Within r2SCAN, the (110) facet of intermetallic Ti3MoPt (Cmcm) (8.5 Å slab) is found to have a density of states within about 0.2 eV of the Fermi level of 0.883 states/eV per atom.